Computed values

According to HSE06, AuRbSe(100) surface (Cmcm) (film thickness 10.1 Å) has a surface energy of 0.2 J/m².
At the HSE06 level, the (010) surface of VMoO5 (Cm) (3.7 Å film) shows an ionization energy of 7.3 eV.
At the LDA level, MgGeAsP (I212121) shows a formation energy of -0.3 eV per atom.
At the HSE06@PBE level, 2H-AlP(11-20) surface (film thickness 15.4 Å) shows a computed band gap of 2.6 eV. Experimentally, bulk AlP (sphalerite, F-43m) has a band gap of 2.5 eV (298 K).
According to HSEsol, CoPTe (Pbca) has a computed band gap of 0.9 eV.
According to PBEsol, CoRu3WSi5 (P4mm) has an elastic constant C33 of 441.5 GPa, an elastic constant C44 of 72.56 GPa, a Poisson's ratio (Hill average) of 0.351, a longitudinal speed of sound in a polycrystal of 6.322 km/s, a transverse speed of sound in a polycrystal of 3.026 km/s and an elastic Debye temperature of 439.1 K.
At the r2SCAN level, Ti-site Ag in cubic Al3Ti (1 in every 8 substituted) shows a density of states within about 0.4 eV of the Fermi level of 0.461 states/eV per atom.
At the LDA level, SrGeN2 (P21/c) (remark: doubtful) shows a hole mass (harmonic mean over directions) of 1.907 m_e.
According to HSEsol, Ra2TeF2(101) surface (I4/mmm) (film thickness 8.5 Å) has a computed smallest direct gap of 2.062 eV.
At the r2SCAN level, a neutral missing Au atom (14-fold site) in Au8Pd4Ca (C2/m) (cell size N_atoms = 26) shows a mean outward shift of the defect site's first shell of neighbours of -0.043 Å and a largest shift of a host atom of 0.228 Å.
At the PBEsol level, Se substituting for Te (site 1 of 2) in La8PtAs3Te4 (R-3m) (1 in 8) shows a substitution energy of -0.6 eV.
According to HSE06, Ga-site Ge (site 3 of 4) in Ga3PSb2 (R3) (1 in every 24 substituted) (remark: doubtful) has a substitution energy of 1.5 eV.
At the PBEsol level, Cs2Te3(110) surface (Cmc21) (film thickness 6.9 Å) shows an electron affinity of 3.0 eV.
According to PBEsol+DMFT, Ru substituting for Rh in MnRhP (P31m) (1 in 9) has a largest lasting moment of a d shell in the paramagnet of 3.198 μB and a largest instantaneous moment of a d shell of 3.423 μB.
At the r2SCAN level, In3RhIrTi3 (P3) shows a density of states within about 0.4 eV of the Fermi level of 0.530 states/eV per atom.
At the r²SCAN+rVV10 level, a neutral Cr-on-Mo antisite (next to 2 Cr, 8 Ir and 2 Mo) in Ir5CrMo2 (Amm2) (32-atom simulation cell, with respect to the elemental phases) (remark: doubtful: it includes the strain energy of another functional's geometry) shows a formation energy of 0.6 eV.
According to r2SCAN, Ti2V2O7(010) surface (C2/m) (film thickness 4.3 Å) has a largest spin moment on one atom of 1.545 μB.
At the PBEsol level, a neutral Ga self-interstitial in Ga4Pt3IrLa2 (P-4m2) (30-atom simulation cell, with respect to the elemental phases) shows a formation energy of 1.6 eV.
At the WC level, InCuPt2 (P4/mmm) shows a density of states within about 0.4 eV of the Fermi level of 0.271 states/eV per atom.
At the HSE06 level, AuYMg2(100) surface (Cmcm) (film thickness 10.9 Å) shows a computed band gap of 0.0 eV.
At the r²SCAN+rVV10 level, a neutral Ir self-interstitial in IrNiSr3O6 (R-3c) (44-atom simulation cell, with respect to the elemental phases) shows a formation energy of 3.5 eV.
At the optPBE-vdW level, Zr-site Bi in PdZrSi (Pnma) (25% Bi substitution) shows a computed gap between filled and empty levels of 0.000 eV.
According to TM, Zr-site Na in NbZr2HfN4 (P4/mmm) (1 in every 8 substituted) (remark: doubtful: it includes the strain energy of another functional's geometry) has a substitution energy of 2.4 eV.
According to LDA, Al3Ca2(100) surface (Fdd2) (film thickness 12.7 Å) (remark: doubtful: it includes the strain energy of another functional's geometry) has a surface energy of 1.0 J/m².